Computed values

Task: estimate the RPBE ΔSCF on r2SCAN+rVV10 geometries result for a surface Mo atom (bonded to 10 Mo, and to O and Ru of the adsorbate; level with the adsorbate-free surface's top heavy atom; one of 3 alike) beside reacted RuO4 (split into ORu (on Mo) and 3 × O (on Mo)) on bare Mo(110) (coverage 0.89 per nm²) (remark: its lab check passed, but had no case like this; other products may be lower).
Answer: Mo 3d5/2 BE (vs. EF, one-point calibration to experiment) 227.89 eV and Mo 3d5/2 core-level shift with respect to the substrate line -0.01 eV